DFT results

| formula | symmetry | functional | atomic volume [Å³/atom] |
|---|---|---|---|
| RbVO2 | I-42d | r²SCAN+U+rVV10 | 16.6 |
| GdMgAlTe₄ | No. 23 | DFT (r2SCAN) | 32.1 |